Calculated properties

Calculations on beta-Mg24Y5 with DFT (PBEsol) yield a bulk modulus B of 41 GPa.

With DFT (r2SCAN), we obtain for Sc3ZnC (space group Pm-3m) a bulk modulus B of 100 GPa.